Formula & Space group & Theory & Energy of formation [eV/atom] & measured \\
\hline
VAu₃ & Pm-3m, cubic & DFT-PBE & 0.1 & - \\
CaRuRh₂B₂ & Cmmm, orthorhombic & DFT-PBEsol & -0.5 & - \\
WNCl₃ & P4₂nm, tetragonal & rev-vdW-DF2 & -0.8 & - \\
Ni2Cu3Al6 & Immm & DFT-r2SCAN & -0.4 & - \\
Gd2WO6 & P212121 & r2SCAN+U & -3.2 & Gd2WO6 (C2/c): formation enthalpy = -2824 kJ/mol \\
LiMn4O8 & Cm & r2SCAN+U & -1.9 & - \\
Li₇Rh₆In₃ & R-3m, rhombohedral & DFT-r2SCAN & -0.3 & - \\
Hg₃S₂I₂ & R-3m, rhombohedral & DFT-r2SCAN & -0.3 & - \\